Simulation summary

1. hexagonal KScO<sub>2</sub> in P6<sub>3</sub>/mmc, no. 194: MACE-MPA-0 (machine-learned potential) formation energy -2.89 eV/atom
2. tetragonal K<sub>2</sub>TlVSe<sub>4</sub> in I-42m, no. 121, under uniaxial strain of +2% in the [001] direction: PET-OMat-S+D3(BJ) (machine-learned potential) (remark: without LO-TO splitting) highest zone-center phonon 368 cm-1
3. orthorhombic HfTi<sub>2</sub>Fe<sub>3</sub>Al<sub>6</sub> in Imm2, no. 44: LAK (remark: doubtful: it includes the strain energy of another functional's geometry) formation energy -0.12 eV/atom
4. trigonal GeV<sub>2</sub>C<sub>2</sub>Sn in P3m1, no. 156, keeping the GeSi<sub>2</sub>C<sub>2</sub>Sn lattice: DFT-PBEsol density of states within about 0.2 eV of the Fermi level 0.703 states/eV per atom
5. monoclinic Sc<sub>2</sub>AsS in C2/m, no. 12: DFT (r2SCAN) lattice constant a 6.553 Å, lattice constant b 3.785 Å, lattice constant c 6.544 Å, density 4.273 g/cm³, mean distance to the nearest neighbour 2.671 Å, mean distance from As to its 6 nearest neighbours 2.679 Å
6. CuPt3 in P4/mmm: DFT-PBEsol Drude plasma energy (mean over directions) 7.067 eV, Drude plasma energy (in the basal plane) 7.471 eV, Drude plasma energy (along c) 6.181 eV, resistivity times mean free path, ρλ (mean over directions) 4.959 10⁻¹⁶ Ω m², resistivity times mean free path, ρλ (in the basal plane) 4.543 10⁻¹⁶ Ω m², resistivity times mean free path, ρλ (along c) 6.073 10⁻¹⁶ Ω m²
7. monoclinic Rb<sub>2</sub>BiSbO<sub>4</sub> in C2, no. 5, under uniaxial strain of -3% in the [100] direction: DFT-PBEsol volume 20.6 Å³/atom
8. monoclinic Ti<sub>2</sub>ZrC in C2/m, no. 12: DFT (r2SCAN) density of states within about 0.2 eV of the Fermi level 0.870 states/eV per atom, Drude plasma energy (mean over directions) 3.561 eV, resistivity times mean free path, ρλ (mean over directions) 12.56 10⁻¹⁶ Ω m²